Calculated properties

Calculations on a free-standing fluorite-type CeO2 (Fm-3m) nanosheet with (110) faces and 8 cation layers (adsorbate density 2 NH3/42 Å² on each face) with r2SCAN+rVV10 (remark: not checked against measurements) yield a mean bond length of NH3 bound to 1 cation (at the surface) of 2.74 Å, a mean Bader charge of NH3 bound to 1 cation (at the surface) of 0.02 e, a mean bond length of O bound to 3 cations (at the surface) of 2.32 Å and a mean Bader charge of O bound to 3 cations (at the surface) of -1.17 e.